Simulation summary

Crystal & Symmetry & Theory & Enthalpy of formation [eV/atom] \\
\hline
hexagonal ZrB$_3$ & P6/mmm & r2SCAN meta-GGA & -0.5 \\